Crystal, Symmetry, System, Functional, Result
La8Ge5Bi, I-4, "Ga substituting for Ge (site 1 of 2), 1 in 10", r2SCAN+SOC, D(E) averaged from about 0.4 eV below to about 0.4 eV above EF 0.587 states/eV per atom
(110) B2 ScPt surface, -, 9.2-Å-thick slab, GGA-PBEsol, work function Φ 3.69 eV
rock-salt GaTe, #225, -, HSE06, D(E) averaged from about 0.2 eV below to about 0.2 eV above EF 0.362 states/eV per atom; mean carrier speed at the Fermi energy 12.49 10⁵ m/s
Ga5AlN6, #25, "neutral nitrogen vacancy (V_N) (site 4 of 4), pure-element reservoirs, 48-atom supercell", r2SCAN+D4, formation enthalpy 4.49 eV
Co3Ni3Cu, #176, "neutral nickel on the copper site (Ni_Cu), 28-atom simulation cell", GGA-PBEsol, mean radial displacement of the defect's first coordination shell (positive outward) -0.012 angstrom; maximum host-atom displacement Δr_max 0.017 angstrom
Cd2Ge2PAs3, #5, -, GGA-PBEsol, bulk modulus K 64 GPa
(11-20) CaMg2PBi surface, #156, 4.5-Å-thick slab, r2SCAN+D4, CBM depth below vacuum 2.91 eV
In3Al2P4Sb, R3m, "(11-20) surface, 6.2 Å film", LDA, VBM depth below vacuum 5.33 eV
Nb3Ru5B2, #127, "neutral interstitial oxygen (O_i), 40-atom simulation cell", r²SCAN, maximum host-atom displacement Δr_max 0.435 angstrom
TiCoPt2Al2, #6, -, GGA-PBEsol, D(E) averaged from about 0.4 eV below to about 0.4 eV above EF 0.684 states/eV per atom
(10-10) ScAgSe2 surface, #164, 16.7-Å-thick slab, MVS, VBM depth below vacuum 5.88 eV
(100) MoRh2Co surface, #139, 3.8-Å-thick slab, PBEsol+DMFT, largest long-lived d-shell local moment in the paramagnetic state 1.309 Bohr magnetons; instantaneous d-shell moment (maximum over sites) 1.859 Bohr magnetons; quasiparticle mass enhancement 2.834
WTi8CrC10, C2/m, "neutral Cr-on-Ti antisite (site 3 of 4), 40-atom cell", HSE06, D(E) averaged from about 0.4 eV below to about 0.4 eV above EF 0.141 states/eV per atom; spin polarisation of the electronic states near the Fermi level 8.60 %; net spin magnetisation per cell 7.747 Bohr magnetons; maximum local spin moment 2.450 Bohr magnetons
NaLi3Po4Se4S4, C222, -, HSE06, calculated band gap 0.00 eV
(010) NbRu3Ni2Al4 surface, #38, 8.4-Å-thick slab, r²SCAN, mean nearest-neighbor separation 2.521 angstrom; vertical distance between the film's topmost and bottommost nuclei 6.451 angstrom; minimum nearest-neighbour distance 2.459 angstrom
BaOsCoO6, #149, -, HSE12, total magnetic moment per atom 0.11 Bohr magnetons per atom